Computed values

HSE06-D3(BJ)//r²SCAN+rVV10 gives the reaction Zr* + 4 F* + HBr(g) → Zr vacancy + ZrF3Br(g) + HF(g) at a top Zr atom (originally bonded to 6 F) on β-phase ZrF4(-111) (A = 1.80 nm² per surface cell) (remark: r2SCAN+rVV10 missed its lab check on which materials etch) an overall reaction energy, normalized per atom removed of 2.54 eV.
HSE06-D3(BJ)//r²SCAN+rVV10 gives the reaction Zr* + 4 F* + 2 CO(g) → Zr vacancy + ZrF4(CO)2(g) at a top Zr atom (originally bonded to already come out onto the surface, 6.4 Å from its site, and has 6 F) on F-covered monoclinic ZrO2(-111), 18.0 F atoms/nm² (1.33 nm² cell of a rebuilt version of the surface) (remark: not checked against measurements; the surface has many rebuilt forms, and lower ones may exist; the surface is metastable, as it has a lower form) an overall reaction energy, normalized per atom removed of 1.93 eV.
ωB97M-V//r²SCAN+rVV10 predicts that the reaction Al* + 3 F* + 3 SiCl4(g) → Al vacancy + AlCl3(g) + 3 SiFCl3(g) at a top Al atom (originally bonded to 5 F) on AlF3 in the amorphous phase (A = 1.39 nm² per surface cell) (remark: r2SCAN+rVV10 missed its lab check on which materials etch; one site of one small amorphous model) has an overall reaction energy, normalized per atom removed of 3.29 eV.
RPBE//r²SCAN+rVV10 predicts that the reaction Hf* + 4 F* + 3 Hhfac(g) → Hf vacancy + HfF(hfac)3(g) + 3 HF(g) at a top Hf atom (originally bonded to 6 F) on HfF4 (100) (A = 1.52 nm² per surface cell) (remark: r2SCAN+rVV10 missed its lab check on which materials etch) has an overall reaction energy, normalized per atom removed of 1.63 eV.
rev-vdW-DF2//r²SCAN+rVV10 predicts that the reaction Zn* + 2 F* + 2 CH3SH(g) → Zn vacancy + Zn(SCH3)2(g) + 2 HF(g) at a top Zn atom (originally bonded to 4 F and 1 O) on fluorinated wurtzite ZnO(10-10), with 11.9 F per nm² (1.34 nm² cell) (remark: r2SCAN+rVV10 missed its lab check on which materials etch; the surface is metastable, as it has a lower form) has an overall reaction energy, normalized per atom removed of 1.83 eV.
HSE06-D3(BJ)//r²SCAN+rVV10 gives the reaction Hf* + 4 F* + 3 C2H6(g) → Hf vacancy + HfF(C2H5)3(g) + 3 HF(g) at a top Hf atom (originally bonded to 6 F) on HfF4 in the amorphous phase (A = 1.39 nm² per surface cell) (remark: r2SCAN+rVV10 missed its lab check on which materials etch; one site of one small amorphous model) an overall reaction energy, normalized per atom removed of 9.86 eV.
RPBE//r²SCAN+rVV10 predicts that the reaction Al* + 3 CF3COOH(g) → Al vacancy holding 3 H + Al(CF3COO)3(g) at a top Al atom (originally bonded to 3 O) on unmodified α-Al2O3(0001) surface (A = 1.37 nm² per surface cell) (remark: r2SCAN+rVV10 missed its lab check on which materials etch) has an overall reaction energy, normalized per atom removed of -1.38 eV.
r²SCAN+rVV10 gives the reaction Hf* + 4 Cl* + en(g) → Hf vacancy + HfCl4(en)(g) (en = ethylenediamine) at a top Hf atom (originally bonded to 4 O and 3 Cl) on chlorinated monoclinic HfO2(-111), with 9.2 Cl per nm² (1.31 nm² cell) (remark: not checked against measurements; includes the strain of a crowded layer; may include a rearrangement of the surface) an overall reaction energy, normalized per atom removed of -0.61 eV.
ωB97M-V//r²SCAN+rVV10 predicts that the etch reaction NiCl2(s) + 2 SMe2(g) → NiCl2(SMe2)2(g) of solid NiCl2 (R-3m) (remark: only r2SCAN+rVV10 has a lab check's verdict; another spin state is close in energy) has an overall reaction energy, normalized per atom removed of 0.51 eV.
RPBE//r²SCAN+rVV10 predicts that the reaction In* + 3 F* + 3 H(Me2amd)(g) → In vacancy + In(Me2amd)3(g) + 3 HF(g) (Me2amd = N,N'-dimethylacetamidinate) at a top In atom (originally bonded to 6 F) on InF3(01-12) (1.17 nm² cell) (remark: r2SCAN+rVV10 missed its lab check on which materials etch) has an overall reaction energy, normalized per atom removed of 3.54 eV.
ωB97M-V//r²SCAN+rVV10 predicts that the etch reaction CoCl2(s) + 2 CH4(g) → Co(CH3)2(g) + 2 HCl(g) of solid CoCl2 (R-3m) (remark: only r2SCAN+rVV10 has a lab check's verdict) has an overall reaction energy, normalized per atom removed of 6.37 eV.